DFT results

ωB97X-D3(BJ) gives the product complex of the gas-phase silylation Cu(P(CH3)3)Cp + SiH4 → Cu(P(CH3)3)(SiH3) + CpH (S = 0) a molar entropy at 298 K and 1 bar referenced to the isolated reactants of -139.4 J/(mol K) and a net charge of the first reactant fragment from Hirshfeld population analysis of 0.34 e. ωB97X-D3(BJ) gives the reactant complex of the gas-phase ligand exchange MoH2Cp2 + AlI3 → MoHCp2I + AlHI2 (S = 0) a molar entropy at 298 K and 1 bar referenced to the isolated reactants of -185.5 J/(mol K), a length of the additional Mo-Al bond between the two reactants of 2.75 angstrom, a Mo–Al Mayer BO (additional inter-reactant bond) of 0.53, a length of the additional H-Al bond between the two reactants of 2.00 angstrom, a H–Al Mayer BO (additional inter-reactant bond) of 0.24 and a net charge of the first reactant fragment from Hirshfeld population analysis of 0.49 e. ωB97X-D3(BJ) gives the reactant complex of the gas-phase reaction Al(CH3)3 + HOSiH2OSiH2OH → Al(OSiH2OSiH2OH)(CH3)2 + CH4 (singlet; path: proton relay through the neighboring OH; second reactant: a molecular model of a pair of neighbouring silanols; surface modeled: silica) a molar entropy at 298 K and 1 bar referenced to the isolated reactants of -187.5 J/(mol K) and a net charge of the first reactant fragment from Hirshfeld population analysis of -0.22 e. ωB97X-D3(BJ) predicts that the encounter complex for gas-phase conversion of SiHCl3 and Al(C2H5)3 into SiHCl2CH2CH3 and Al(C2H5)2Cl by ligand exchange (S = 0) has a molar entropy at 298 K and 1 bar referenced to the isolated reactants of -165.6 J/(mol K) and a net charge of the first reactant fragment from Hirshfeld population analysis of 0.19 e. ωB97X-D3(BJ) predicts that an intermediate in the gas-phase ligand metathesis MoO2F2 + BH3 → MoH(O)2F + BH2F (singlet, whose only reacting bonds are the old Mo-F and the new Mo-H, off the path) has a molar entropy at 298 K and 1 bar referenced to the isolated reactants of -130.2 J/(mol K), a length of the additional O-B bond between the two reactants of 1.36 angstrom, an O–B Mayer BO (additional inter-reactant bond) of 1.11 and a net charge of the first reactant fragment from Hirshfeld population analysis of -0.07 e. ωB97X-D3(BJ) gives the post-reaction complex of the ligand exchange HfCl4 + Al(CH3)3 → Hf(CH3)Cl3 + Al(CH3)2Cl in the gas phase (S = 0) a molar entropy at 298 K and 1 bar referenced to the isolated reactants of -152.4 J/(mol K), a length of the additional Cl-Al bond between the two reactants of 2.30 angstrom, a Cl–Al Mayer BO (additional inter-reactant bond) of 0.61 and a net charge of the first reactant fragment from Hirshfeld population analysis of 0.04 e. ωB97X-D3(BJ) gives the product complex for MoOF4 + SiH(OSiH3)3 → MoH(O)F3 + SiF(OSiH3)3 in the gas phase (singlet; second reactant: a molecular model of a hydride; surface modeled: silica) a molar entropy at 298 K and 1 bar referenced to the isolated reactants of -155.1 J/(mol K) and a net charge of the first reactant fragment from Hirshfeld population analysis of -0.09 e. ωB97X-D3(BJ) predicts that the post-reaction complex of the ligand exchange SiH2Cl2 + AlH3 → SiH3Cl + AlH2Cl in the gas phase (S = 0) has a molar entropy at 298 K and 1 bar referenced to the isolated reactants of -125.5 J/(mol K), a length of the additional Cl-Al bond between the two reactants of 2.49 angstrom, a Cl–Al Mayer BO (additional inter-reactant bond) of 0.37 and a net charge of the first reactant fragment from Hirshfeld population analysis of 0.03 e. ωB97X-D3(BJ) predicts that an intermediate of the gas-phase oxidative addition Ru(dmbd)(CO)2 + HCl → RuH(dmbd)Cl(CO)2 (singlet, with both the old and the new bonds; dmbd: 2,3-dimethylbutadiene) has a molar entropy at 298 K and 1 bar referenced to the isolated reactants of -140.7 J/(mol K) and a net charge of the first reactant fragment from Hirshfeld population analysis of -0.02 e. ωB97X-D3(BJ) gives the reactant complex of the gas-phase abstraction Ni(acac)2 + H → Ni(CH3C(O)CHC(CH2)O)(acac) + H2 (quartet; acac: acetylacetonate) (remark: a ground state's spin is unsure) a molar entropy at 298 K and 1 bar referenced to the isolated reactants of -63.9 J/(mol K). ωB97X-D3(BJ) gives an intermediate of the gas-phase ligand exchange Rh(acac)(cod) + Al(CH3)3 → Rh(CH3)(cod) + Al(acac)(CH3)2 (singlet, with both the old and the new bonds; acac: acetylacetonate, cod: 1,5-cyclooctadiene) a molar entropy at 298 K and 1 bar referenced to the isolated reactants of -198.1 J/(mol K), a length of the additional Rh-Al bond between the two reactants of 2.64 angstrom, a Rh–Al Mayer BO (additional inter-reactant bond) of 0.25 and a net charge of the first reactant fragment from Hirshfeld population analysis of 0.20 e. ωB97X-D3(BJ) predicts that the reactant complex of the gas-phase protolysis MoO2Cl2 + (CH3)3CNH2 → MoO2((CH3)3CNH)Cl + HCl (S = 0) has a molar entropy at 298 K and 1 bar referenced to the isolated reactants of -178.9 J/(mol K) and a net charge of the first reactant fragment from Hirshfeld population analysis of -0.27 e. ωB97X-D3(BJ) gives the reactant complex of the gas-phase silylation RhCl(PF3)2 + SiH4 → Rh(SiH3)(PF3)2 + HCl (singlet) a molar entropy at 298 K and 1 bar referenced to the isolated reactants of -138.5 J/(mol K), a length of the additional Rh-H bond between the two reactants of 1.63 angstrom, a Rh–H Mayer BO (additional inter-reactant bond) of 0.57 and a net charge of the first reactant fragment from Hirshfeld population analysis of 0.03 e. ωB97X-D3(BJ) gives an intermediate of the gas-phase ligand exchange CuI + Zn(C2H5)2 → Cu(C2H5) + Zn(C2H5)I (singlet, with both the old and the new bonds, off the path) a molar entropy at 298 K and 1 bar referenced to the isolated reactants of -149.4 J/(mol K), a length of the additional Cu-Zn bond between the two reactants of 2.34 angstrom, a Cu–Zn Mayer BO (additional inter-reactant bond) of 0.26 and a net charge of the first reactant fragment from Hirshfeld population analysis of 0.02 e. ωB97X-D3(BJ) predicts that the product complex of the gas-phase ligand exchange SiH2Cl2 + Al(N(CH3)2)3 → SiH2ClN(CH3)2 + Al(N(CH3)2)2Cl (S = 0) has a molar entropy at 298 K and 1 bar referenced to the isolated reactants of -200.8 J/(mol K), a length of the additional Si-N bond between the two reactants of 2.05 angstrom, a Si–N Mayer BO (additional inter-reactant bond) of 0.53 and a net charge of the first reactant fragment from Hirshfeld population analysis of -0.31 e. ωB97X-D3(BJ) gives an intermediate in the gas-phase ligand metathesis TaBr5 + Al(CH3)2Cl → TaBr4Cl + Al(CH3)2Br (total spin 0, having both the existing and the new bonds) a molar entropy at 298 K and 1 bar referenced to the isolated reactants of -183.5 J/(mol K) and a net charge of the first reactant fragment from Hirshfeld population analysis of 0.03 e.